DFT results

r2SCAN+rVV10 predicts that one CH4 molecule in amorphous SiO2 (remark: not checked against measurements; a learned potential made the glass) has an activation energy for permeation, from the gas phase to the top of the easiest path through the glass (median of 5 cells) of 1.43 eV, a median ZPE-corrected permeation barrier over 5 cells, from the free gas to the highest point of the easiest path through the amorphous network of 1.57 eV, an overall diffusion barrier along the optimal minimum-energy path (MEP) through the glass, referenced to the lowest-energy site (5-cell median) of 1.72 eV and a ZPE-corrected diffusion barrier (highest point on the lowest-barrier path through the glass, relative to the most stable site, median of 5 cells) of 1.80 eV.